Simulation summary

r2SCAN meta-GGA gives Au₃Mn (I4/mmm, No. 139) (remark: not the ground state) a B0 of 139 GPa.

DFT (PBEsol) gives O₇Pb₂Ta₂ (Fd3̄m, No. 227) (lattice parameters set to Ca₂Ta₂O₇ values) a B0 of 223 GPa.

DFT (PBEsol) gives CuPPt₅ (P4/mmm, No. 123) a B0 of 248 GPa.

PET-MAD-S 1.6 (machine-learned potential) gives C₄Ta₃W (Pm3̄m, No. 221) a B0 of 285 GPa.